First-principles data

With DFT (PBE), we obtain for a (11-20) slab of PbSnSTe (space group R3m) (slab thickness = 8.8 Å) a conduction band minimum below the vacuum level of 3.60 eV.

Calculations on a (010)-cut slab of Y3Sc2InN6 (thickness ≈ 7 Å, indexed as {110} in the underlying tetragonal cell, La substituted for the outermost Y) with r2SCAN meta-GGA yield a conduction band minimum below the vacuum level of 1.44 eV.